Computed values

## Nb2GaC MAX phase in P63/mmc, (11-20) surface, 7.8 Å film
DFT (PBEsol) results
work function Φ: 3.62 eV

## BaPbI in R-3m, sheet, 1 layer
vdW-DF-cx results
remark: doubtful
work function Φ: 4.65 eV